Computed values

Compound, Space group, Functional, Result
Pt₂Sc₂La, No. 139, DFT (r2SCAN), "number of electrons in occupied 5d states per Pt atom 8.9; platinum 5d band centre (filled states only, Fermi level at zero) -3.87 eV"
Ru₄NbTi₃, No. 47, DFT (r2SCAN), "ε″ (interband, 3 eV) 30; ε″ (interband, 5 eV) 15"
Th2BeSiC, P21/m, DFT (r2SCAN), Drude plasma energy ħΩ_p 2.33 eV; Fermi-surface rms average of v_F 3.52 ×10⁵ m/s; ρ_0 × λ 33.8 ×10⁻¹⁶ Ω m²; plasma frequency along the direction where it is lowest 2.27 eV; largest principal value of ω_p 2.40 eV; ρλ product along the best axis 31.1 ×10⁻¹⁶ Ω m²
Ca₃TeO₆, No. 146, DFT (r2SCAN), electron DOS mass m_de 0.58 m_e; effective density of states in the conduction band at room temperature 1.1e+19 per cm³; energy separation to the next conduction band 2.36 eV; hole effective mass 5.1 m_e; hole density-of-states effective mass 10 m_e; VB effective density of states at room temperature 8e+20 per cm³